Calculated properties

Calculations on C6H18N4O7S2 (P-1) with HSE06 hybrid DFT yield a calculated min. direct gap of 5.48 eV and a calculated fundamental gap including spin–orbit effects of 5.44 eV.
With HSE06 hybrid DFT, we obtain for FrNa2AsS4 (I-42m, #121) a calculated min. direct gap of 3.31 eV, a calculated fundamental gap including spin–orbit effects of 3.19 eV and a calculated direct gap Eg,dir with spin-orbit coupling included of 3.29 eV.